{"compound": "Li2VSe2", "space_group": "Fmm2, #42", "method": "PBE", "remark": "doubtful: it includes the strain energy of another functional's geometry", "energy relative to the P-4m2 order with 67% unlike pairs [meV/atom]": 46.53}
{"compound": "Li2CuS2", "space_group": "P-4m2, #115", "system": "P-4m2 atomic arrangement with 33% mixed pairs", "method": "PBE", "energy relative to the P-4m2 order with 67% unlike pairs [meV/atom]": 77.65}